Simulation summary

Pd8AuIn2(001) [C2/m] (12.1 Å slab) was studied in vdW-DF-cx, where its WF equals 4.39 eV.

Within r²SCAN, ZrAuAl2 [P4/mmm] is found to have a unit-cell edge length a of 4.181 Å and a cell parameter along the c axis of 3.979 Å.

CuAgGa4As2Te4 [C222] was studied in r²SCAN, where its formation energy equals -0.35 eV/atom.

Within PET-OMAD-S (machine-learned potential), InAlNSb [P3m1] is found to have a lowest zone-centre optic mode frequency (negative when imaginary) of 56.26 cm-1.

Ba4AsSe2(010) [Cmcm] (15.1 Å slab) was studied in LDA (remark: doubtful), where its mean density of states in a window of roughly ±0.2 eV centred on EF equals 0.562 states/eV per atom.

Within r²SCAN, a Va_Nb^0 center in Ba3Nb2TiO9 [P-3m1] (30 atoms per supercell) is found to have a mean radial displacement of the defect's first coordination shell (positive outward) of 0.186 Å and a displacement d_max of the most displaced host atom of 0.217 Å.

Within PBEsol+DMFT, MgPtNiAl [F-43m] is found to have a largest persistent d-electron local moment in the paramagnet of 0.128 μB, a maximum equal-time d-shell moment of 0.932 μB and a quasiparticle mass renormalisation of 1.247.

Within MS-B86bl, WGa4 [Im-3m] is found to have a calculated ε(lowest unoccupied) − ε(highest occupied) of 0.000 eV.

Within r2SCAN+D3(BJ)+SOC, PtPd3(11-20) [P-6m2] (6.8 Å slab) is found to have a calculated electronic band gap of 0.00 eV.

Pt4AuCu(110) [P4/mmm] (7.8 Å slab) was studied in EAM (force field), where its surface energy σ equals 2.03 J m-2.

Within HSE06, a Va_Se^0 center in K2Na2SSe [P4mm] (48 atoms per supercell) is found to have a mean radial displacement of the defect's first coordination shell (positive outward) of 0.031 Å and a displacement d_max of the most displaced host atom of 0.123 Å.

Nb2Rh2InSb [I-42d] was studied in HSE06 (remark: doubtful: it includes the strain energy of another functional's geometry), where its formation energy equals -0.64 eV/atom.

Within r2SCAN+SOC, a Sb_Sn center in Zr6IrSn2 [P-62m] (1 out of 6) is found to have a mean density of states in a window of roughly ±0.4 eV centred on EF of 0.904 states/eV per atom.

V2TiO5(001) [Cmcm] (4.9 Å slab) was studied in PET-OMat-S (machine-learned potential), where its surface energy σ equals 1.21 J m-2.

Within TASK, the (110) surface of RbKNaSb [F-43m] (14.4 Å film) is found to have an ionization potential of 1.73 eV.

LaAuSi [Cmcm] was studied in PET-OMAD-S (machine-learned potential), where its atomic volume equals 22.6 Å³ per atom.